When Ca₂SiTe₂Se₂ (space group Cmmm) is calculated with mBEEF (remark: doubtful: the cell and its end members may not have kept one structure), the formation energy referenced to the Cmmm phases of Ca₂SiSe₄ and Ca₂SiTe₄ is 72.25 meV atom⁻¹.